Computed values

With hybrid DFT (HSE06), we obtain for the (1 1 0) HfIrSn surface (F4̄3m) (4.5 Å slab) (remark: doubtful: it includes the strain energy of another functional's geometry) a surface energy per unit area of 1.71 J/m^2. Calculations on the (1 0 1) InGa₂Sn surface (P4/nmm) (12.3 Å slab) with DFT (PBEsol) (remark: doubtful) yield a density of states N(E) averaged over approximately E_F ± 0.2 eV of 0.471 states/eV per atom. With DFT (PBEsol), we obtain for Mn incorporated on the Sc sublattice (Mn_Sc) in ScAl₂Si₂ (P3̄m1) (with 16.7% manganese) (remark: doubtful: the k-mesh, or the interpolation on it, may be too coarse) a density of states N(E) averaged over approximately E_F ± 0.4 eV of 0.360 states/eV per atom. With hybrid DFT (HSE06), we obtain for Ga incorporated on the Al sublattice (Ga_Al) in C54 RuAl₂ (1 in every 32 substituted) an energy of substitution of 0.44 eV. With PET-MAD-S 1.6 (machine-learned potential), we obtain for VW2Si6 (I4/mmm) a lowest q = 0 optical phonon frequency ν_opt (minus sign if imaginary) of 117.7 cm^-1. Calculations on the (100) surface of Ni5Sn (Cmmm) (3.7 Å film) with DFT (PBEsol) yield a workfunction of 4.76 eV. With DFT (LDA), we obtain for Sc4GeTe4 (C2/m) (remark: doubtful: it includes the strain energy of another functional's geometry) a ΔH_f of -1.21 eV atom⁻¹. Calculations on Ti₂CoIr₃ (R3̄m) with DFT (r2SCAN) yield a ΔH_f of -0.45 eV atom⁻¹. Calculations on Au incorporated on the Cu sublattice (Au_Cu) (site 1 of 3) in Mg₂YCu₉ (R3̄m) (with 11.1% gold) with DFT (r2SCAN) yield a lattice parameter a of 4.969 Å, a length of lattice vector c of 25.01 Å, a mean dopant–neighbour distance over the 6 closest atoms of 2.594 Å and a volume change per atom of 4.261 %. Calculations on the (1 0 0) TiRh₅Zn₂ surface (I4/mmm) (3.9 Å slab) with MACE-MPA-0 (machine-learned potential) yield a surface energy per unit area of 1.92 J/m^2. Calculations on the (101) surface of Zr4Ag (I4/m) (7.1 Å film) with DFT (PBEsol) yield a density of states N(E) averaged over approximately E_F ± 0.2 eV of 1.285 states/eV per atom. Calculations on the (1 0 1) Sc₄Zn surface (I4/mmm) (9.6 Å slab) with hybrid DFT (HSE06) yield a density of states N(E) averaged over approximately E_F ± 0.2 eV of 0.851 states/eV per atom.